r2SCAN+rVV10 predicts that an I atom (bonded to Si, and to Ru of the surface) of intact adsorbed SiH2I2 on Ru(0001), with a quarter layer of O in hcp hollows (2×2) (coverage 0.99 per nm²) (remark: at best metastable, as a reacted form is lower) has a bond length I-Si of 2.75 Å, a bond length I-Ru (to the surface) of 2.68 Å and a height above the adsorbate-free surface's top heavy atom of 1.5 Å.

DD-r2SCAN gives the point defect Ru_i in α-Al2O3 (space group R-3c) (in its lowest form at each charge) (remark: not checked against measurements) a transition level above valence band (+2/+1) of 6.45 eV, a pressure coefficient of the transition level's height above the valence band (+2/+1) of 5 meV/GPa and a pressure coefficient of the transition level's depth below the conduction band (+2/+1) of 46 meV/GPa.

TASK on r2SCAN geometries gives InAs (space group F-43m) doped with 6.6×10²⁰ cm⁻³ Sn occupying 3.7% of the In sublattice (periodic array of neutral dopants, at the undoped r2SCAN+rVV10 lattice, no spin-orbit coupling) (remark: the same calculation in HSE06 missed its lab check; the sampled k-points may miss some valleys) a rise of the absorption edge (undoped host with as many electrons in jellium) of 1.383 eV, an optical effective mass (undoped host with as many electrons in jellium) of 0.263 m_e and a unscreened plasma energy (undoped host with as many electrons in jellium) of 1.86 eV.

ωB97X-D3(BJ) gives the gas-phase oxidative addition Ru(tmm)(CO)2 + SiH2Cl2 → Ru(SiH2Cl)(tmm)Cl(CO)2 (tmm: trimethylenemethane) a Si-Cl distance (broken bond, in the product) of 4.58 Å, a Si-Cl Mayer bond order (broken bond, in the product) of 0.00, a Ru-Si distance (new bond in the product) of 2.39 Å, a Ru-Si Mayer bond order (new bond in the product) of 0.82, a Ru-Cl distance (new bond in the product) of 2.40 Å and a Ru-Cl Mayer bond order (new bond in the product) of 0.92.

DFT (r2SCAN) gives the point defect Y_Ti in rutile (O2Ti) a distance from the Y atom to its nearest neighbour, O (charge +1) of 2.12 Å and a displacement of the Y atom from the lattice site (charge +1) of 0.51 Å.

optB88-vdW//rev-vdW-DF2 predicts that the reaction Ta(NH3)Br4* → Ta(NH3)Br3* + Br* on N-terminated ε-TaN(10-11) (remark: this method puts whole depositions too far uphill) has a reaction energy (each species adsorbed separately) of -1.22 eV.

rev-vdW-DF2//r2SCAN+rVV10 gives the ligand transfer F* + Hacac → acac* + HF, which hands acac to a top Mg atom (originally bonded to 5 F) on (110) MgF2 (1.58 nm² cell) (remark: r2SCAN+rVV10 missed its lab check on barriers; a lower path may exist; no saddle was found; the product has a lower form) an activation barrier (from the adsorbed state) of 2.25 eV.

r2SCAN+rVV10 predicts that a surface Al atom (bonded to 6 Ru and 4 Al, and to Al of the adsorbate; 0.1 Å below the adsorbate-free surface's top heavy atom) beside intact adsorbed AlMeCl2 on clean RuAl(110) surface (coverage 1.00 per nm²) (remark: at best metastable, as a reacted form is lower) has a shortest bond length Al-Ru of 2.51 Å, a longest bond length Al-Ru of 2.61 Å, a shortest bond length Al-Al of 2.85 Å, a longest bond length Al-Al of 2.99 Å and a bond length Al-Al (to the adsorbate) of 2.73 Å.

HSE06+rVV10 on r2SCAN+rVV10 geometries gives Nb adatom on pristine freestanding monolayer h-BN (where it lands, in a periodic sheet of 72 atoms) a highest filled level relative to the vacuum (on the atom's side) of -4.02 eV and a lowest empty level relative to the vacuum (on the atom's side) of -1.77 eV.

ωB97X-D3(BJ) predicts that gaseous CoCl2(OH2) (name: aquadichlorocobalt) has a highest Hirshfeld spin population on one Cl atom of 0.12 and a Hirshfeld spin population on the aqua ligand of 0.05.

LAK + Landauer transport gives W at the Σ11 (113)[1-10] STGB of Ir (fcc) (substituting for Ir, 8.16 solute atoms per nm²) (remark: the same calculation in r2SCAN missed its lab check on pure metals' clean boundaries; may not be converged) a specific resistance added to the clean boundary's of 0.622 fΩ m², a specific resistance of 0.920 fΩ m², a mean electron reflection probability of 64.8 % and a Landauer conductance per area of 0.7045 ×10¹⁵ S/m².

DFT (r2SCAN) gives an O atom (bonded to 2 In, 1 Ga and 1 Zn at 1.90 to 2.26 Å) in low-density a-InGaZnO4 (ρ = 5.24 g/cm³) (defect-free, quenched sample 5) (remark: such values missed their lab check; a learned potential made the glass) a quadrupole coupling C_Q of ¹⁷O of -2.17 MHz and a field-gradient asymmetry η of 0.76.

r2SCAN + T-matrix and Boltzmann transport predicts that the point defect Se_Ge in zincblende GeSi (ordered model, charge +2, no free-carrier scattering, 1e20 defects/cm³, 300 K, relaxation-time approximation) (remark: this method missed its lab check on dopants that give free carriers; the real, disordered material conducts heat much less well) has a phonon frequency (below which 50% of the heat is carried) of 1.9 THz and a phonon mean free path (below which 50% of the heat is carried) of 830 nm.

ωB97M-V//ωB97X-D3(BJ) predicts that the gas-phase ion-pair formation e⁻ + hfac → CF3C(O)CHCO⁻ + CF3⁺ + e⁻ (parent molecule: the neutral radical of the hexafluoroacetylacetonato ligand) (remark: not checked against measurements) has a thermochemical threshold energy at 0 K of 8.74 eV.

HISS predicts that As on Si's site next to a vacancy of O in α-quartz SiO2 (space group P3221) (net spin 0 μB at charge +1 and 1 μB at charge 0, in a metastable form at charge 0) (remark: one vibration describes it poorly; from an extrapolated curve; such barriers missed their lab check, and real ones can be far lower) has a classical capture barrier from the configuration-coordinate curves (electron capture at charge +1) of 0.12 eV and a Marcus capture barrier (electron capture at charge +1) of 0.02 eV.

HSE06-D3(BJ)//r2SCAN+rVV10 gives the reaction GeH4(g) + H* → GeH3* + H2(g) (exchange with a surface group; the molecule's Ge atom gives one of its own H atoms to the leaving group, and takes the surface's) at a surface Si atom on H-terminated Si(001)-(2×1) with one subsurface P atom directly below the reaction site (2.36 nm² cell) (remark: not checked against measurements; its electronic state is in doubt; the saddle covers only part of the step) an activation barrier (from the adsorbed state) of 2.17 eV, a transition-state energy (relative to the separated reactants) of 1.86 eV and an overall barrier (largest rise from any state to a later one, desorption included) of 2.17 eV.

DFT (LDA) predicts that polar orthorhombic (Pca21) ZrO2 with Ba on 3.12% of the cation sites and compensating vacancies on 1.56% of the O sites ((111) film at -2% biaxial strain, one quasi-random Zr31BaO63 cell, single domain, axis 1 the long one and 3 along the polarization as counted from fluorite) (remark: not checked against measurements) has an elastic constant C44 of 87 GPa, an elastic constant C55 of 95 GPa and an elastic constant C66 of 124 GPa.

hybrid DFT (HSE06) gives Si on S's site in free-standing monolayer 1T-SnS2 (remark: the same atoms are lower as another defect; such sites, shapes and spins missed their lab check) a net spin moment (charge -2) of 0.0 μB, a distance from the Si atom to its nearest neighbour, Sn (charge -2) of 2.64 Å and a Bader charge of the Si atom (charge -2) of 0.06 e.

r2SCAN+rVV10 gives a surface Ni atom (bonded to 4 Si, and to 2 C of the adsorbate; 0.2 Å above the adsorbate-free surface's top heavy atom) beside reacted MgCp2 (split into C5H5Mg (on Ni) and C5H5 (on Ni and Si)) on clean NiSi(010) slab (Miller indices referred to the Pnma cell with b shortest) (coverage 0.89 per nm²) (remark: the thin slab distorts; the surface is metastable, as it has a lower form; other products may be lower) a shortest bond length Ni-Si of 2.22 Å, a longest bond length Ni-Si of 2.35 Å, a shortest bond length Ni-C (to the adsorbate) of 2.20 Å and a longest bond length Ni-C (to the adsorbate) of 2.23 Å.

r2SCAN+rVV10 gives monoclinic (P21/c) ZrO2 with Mg on 3.12% of the cation sites and compensating vacancies on 1.56% of the O sites (clamped to the polar phase's (111) plane at 0% biaxial strain, in its own lowest orientation, one quasi-random Zr31MgO63 cell) (remark: not checked against measurements; the monoclinic phase is strongly distorted) an energy relative to the polar Pca21 film of 41.0 meV per formula unit.

DFT (r2SCAN) predicts that an excess Ga atom in non-crystalline TaN (relaxed from the largest voids, mean over sites) (remark: this method missed its lab check; a learned potential made the glass; the glass settled further at some sites; single hops understate the barrier to diffusion) has a barrier of the easiest single hop of 1.71 eV and a solution energy at the easiest hop's saddle (against bulk Ga) of 3.00 eV.

r2SCAN+rVV10//rev-vdW-DF2 gives MoCl4 on H/Mo(110) at an H precoverage of 5.3 atoms/nm² (1.12 nm² cell) (remark: the same calculation in rev-vdW-DF2 missed its lab check on clean surfaces; it may split as it lands; an adsorbed state may be short-lived) a change in adsorption energy from the clean surface (positive if weaker) of 0.04 eV.

DFT (r2SCAN) predicts that an O atom (bonded to 3 Ga; 3.18 Å from the defect) at an O vacancy holding one H (charge +1; as H on metal; the missing O was bonded to 3 Ga; nearest metals Ga at 1.7 Å, Ga at 2.5 Å, Ga at 2.6 Å, Ga at 3.6 Å and Ga at 3.6 Å) in amorphous Ga2O3 (remark: not checked against measurements; a learned potential made the glass; includes a lasting rearrangement of the glass; without the cell's charged background, about 0.2 eV higher per unit of positive charge; with the core hole its sign may differ) has an initial-state O 1s binding-energy shift (relative to its element's mean in the defect-free film) of -0.56 eV and an initial-state O 1s binding-energy shift (relative to the same atom without the defect) of -0.04 eV.

LAK predicts that YRh2 (space group Fd-3m) (r2SCAN structure) has a mean Fermi velocity of 4.62 ×10⁵ m/s.

DD-RSH-CAM predicts that Y on Al's site in Al7BN8 (space group Cm) (an ordered alloy, on the 4b site with 4 N neighbours at a mean 1.90 Å) (remark: the carriers may be the host's own) has a transition level above valence band (+2/0) of 1.92 eV, a transition level below conduction band (+2/0) of 4.00 eV, a transition level above valence band (0/-2) of 5.00 eV and a transition level below conduction band (0/-2) of 0.92 eV.

r2SCAN-D4//PBE0-D3(BJ) predicts that the gas-phase reaction TaCl4(NMe2) → TaCl4 + NMe2 (remark: not checked against measurements) has a bond dissociation enthalpy at 298 K of 294.1 kJ/mol.

B2GP-PLYP-D3(BJ)//ωB97X-D3(BJ) gives gaseous Rh(O2CH)2⁺ (singlet, cation of: bis(formato)rhodium) (remark: a ground state's spin is unsure) an electronic energy of the triplet relative to the singlet of 0.01 eV.

ωB97X-D3(BJ) predicts that gaseous SiHClBr⁺ (singlet, cation of: bromochlorosilyl radical) has a zero-point energy of 0.315 eV.

HSE06 ΔSCF on r2SCAN+rVV10 geometries predicts that a surface O atom (bonded to 2 H and Zr; donating an H bond to O; 0.5 Å above the adsorbate-free surface's top heavy atom) beside reacted EtCOOH (split into C3H5O2 (on Zr) and H (on O)) on (-111)-oriented monoclinic ZrO2 after surface hydroxylation (4.5 × 10¹⁴ OH/cm² in bridging sites) (coverage 0.75 per nm²) (remark: its lab check passed, but had no case like this; other products may be lower) has a core-level O 1s binding energy (from the vacuum level of the adsorbate-free surface, calibrated to one measured line) of 537.60 eV and a core-level O 1s binding-energy shift (relative to the substrate's own line) of 2.97 eV.

r2SCAN + a Boltzmann size-effect model predicts that Al3Os2 (space group I4/mmm) ((101) top surface, current in that plane and perpendicular to [010], single crystal with fully diffuse surfaces) (remark: not checked against measurements; its bulk resistivity comes from a calculation that missed its lab check) has a thin-film resistivity at 295 K (5 nm thick) of 82.4 μΩ cm, a thin-film resistivity at 295 K (10 nm thick) of 61.8 μΩ cm and a thin-film resistivity at 295 K (20 nm thick) of 50.6 μΩ cm.

r2SCAN ΔSCF gives a Zn atom (neighbours O at 1.87, 1.97 and 1.97 Å; H at 1.68 Å; nearest metal In at 2.66 Å; 1.68 Å from the defect) at interstitial H (charge -1; as H on metal; nearest metals Zn at 1.7 Å, In at 1.8 Å, Zn at 2.6 Å, Ga at 3.2 Å and Zn at 3.2 Å) in amorphous In-Ga-Zn oxide (In:Ga:Zn = 1:1:4) (remark: not checked against measurements; a learned potential made the glass; usually not the lowest form at this charge; without the cell's charged background, about 0.2 eV higher per unit of positive charge) a core-level Zn 2p binding-energy shift (relative to its element's mean in the defect-free film) of 0.10 eV.

RPBE//r2SCAN+rVV10 predicts that the reaction Hf* + 4 F* + 2 Hdmae(g) → Hf vacancy + HfF2(dmae)2(g) + 2 HF(g) (dmae = 2-dimethylaminoethoxide) at a top Hf atom (originally bonded to already come out onto the surface, 6.3 Å from its site, and has 6 F) on fluorinated m-HfO2(-111) with 18.3 F/nm² (in a rebuilt form of the surface, 1.31 nm² cell) (remark: r2SCAN+rVV10 missed its lab check on which materials etch; the last uptake includes an O atom's return to its site; the surface has many rebuilt forms, and lower ones may exist; the surface is metastable, as it has a lower form) has an overall reaction energy per atom removed of 1.73 eV.